DFT results

rhombohedral Bi1 Fe2 Nb1 O6 (R3, rhombohedral) by HSE06 → net magnetization 0.80 Bohr magnetons per atom
SrZrAu2Zn2 (P-3m1) by PET-OMAD-S (machine-learned potential) → C$_{44}$ 20.05 GPa, VRH Poisson's ratio 0.312, longitudinal sound velocity v$_{l}$ (polycrystalline) 3.547 km/s, transverse wave speed c$_{T}$ in a polycrystalline solid 1.853 km/s, Θ$_{D}$ (elastic) 224.0 K
trigonal Cu2 Ge2 La1 Y1 (P$\bar{3}$m1, trigonal) by PET-MAD-S 1.6 (machine-learned potential) → lowest Γ-point phonon frequency excluding acoustic modes (imaginary reported as negative) 82.24 cm⁻¹
ZrCu2Sn (Fm-3m) by PET-MAD-S 1.6 (machine-learned potential) → compression modulus 119 GPa
triclinic Ag1 Au1 Bi6 Sn4 (P1, triclinic) by N12 (remark: doubtful: it includes the strain energy of another functional's geometry) → ΔH$_{mix}$ relative to AgSn$_{2}$Bi$_{3}$ (Cc) and AuSn$_{2}$Bi$_{3}$ (Cc) 0.212 meV atom⁻¹
rhombohedral ordered ZnS$_{0.5}$Te$_{0.5}$ (R3m, rhombohedral) by vdW-DF-C09 → theoretical band-gap energy 0.27 eV [expt.: ZnS0.5Te0.5 (alloy): band gap = 2.36 eV]
hexagonal Al1 In2 P3 (P6$_{3}$22, hexagonal) by vdW-DF3-opt2 → atomic volume 19.7 Å³ per atom
tetragonal As1 Cu3 Te4 (I$\bar{4}$2m, tetragonal) by HSE06 → formation energy per atom -0.13 eV/atom